Calculated properties

monoclinic Cs4MoO6 in C2, no. 5; r²SCAN+rVV10; density ρ: 4.31 g/cm3; energy relative to the most stable decomposition products: 60 meV per atom; energy of cohesion: 4.25 eV atom⁻¹
orthorhombic NiK2As2 in Cmcm, no. 63; r2SCAN meta-GGA; density ρ: 3.73 g/cm3; energy of cohesion: 2.77 eV atom⁻¹; density of states at the Fermi level: 0.428 per eV per atom
ThIn in Cmcm; DFT (PBEsol); density ρ: 10.50 g/cm3; density of states at the Fermi level: 1.07 per eV per atom
tetragonal Rh4Ru2Hf2B in I4/mmm, no. 139; r2SCAN meta-GGA; density ρ: 12.80 g/cm3; energy of cohesion: 6.68 eV atom⁻¹; density of states at the Fermi level: 0.48 per eV per atom
hexagonal diamond Si in P6_3/mmc, no. 194; r2SCAN meta-GGA; density ρ: 2.31 g/cm3; energy relative to the most stable decomposition products: 13 meV per atom; energy of cohesion: 4.65 eV atom⁻¹; vs measured: Si (Fd-3m): density 2.33 g/cm³ (bulk); Si (diamond, Fd-3m): cohesive energy 108.9 kcal/mol, or 4.722 eV per atom (atomization energy)
SrBe2(PO4)2 in P21/c; r2SCAN meta-GGA; density ρ: 3.24 g/cm3; energy relative to the most stable decomposition products: -65 meV per atom; energy of cohesion: 5.92 eV atom⁻¹; vs measured: density 3.244 g/cm³ (strontiohurlbutite, calculated from X-ray cell, X-ray diffraction)
monoclinic BaN2 in C2/c, no. 15; r2SCAN meta-GGA; density ρ: 4.95 g/cm3; density of states at the Fermi level: 0.48 per eV per atom
hexagonal EuTe in P6_3/mmc, no. 194; r²SCAN+rVV10; density ρ: 6.61 g/cm3; energy relative to the most stable decomposition products: 73 meV per atom; energy of cohesion: 4.35 eV atom⁻¹; density of states at the Fermi level: 0.14 per eV per atom; vs measured: EuTe (phase not stated): density 6.48 g/cm³ (298 K, cubic crystals)
K3AlZrBr10 in P1; r2SCAN meta-GGA; density ρ: 3.08 g/cm3; energy relative to the most stable decomposition products: 25 meV per atom; energy of cohesion: 3.39 eV atom⁻¹
monoclinic RuGd2LiO6 in P2_1/c, no. 14; DFT (PBE); density ρ: 7.30 g/cm3; energy relative to the most stable decomposition products: -11 meV per atom; energy of cohesion: 5.87 eV atom⁻¹
Ni2CuGa4 in P4/mmm; r2SCAN meta-GGA; density ρ: 8.15 g/cm3; energy relative to the most stable decomposition products: 107 meV per atom; energy of cohesion: 3.74 eV atom⁻¹; density of states at the Fermi level: 0.32 per eV per atom
LiMnO2 in Imma; r²SCAN+U; density ρ: 4.42 g/cm3; energy relative to the most stable decomposition products: 63 meV per atom; density of states at the Fermi level: 0.22 per eV per atom; vs measured: LiMnO2 (orthorhombic, Pmmn): density 4.2 g/cm³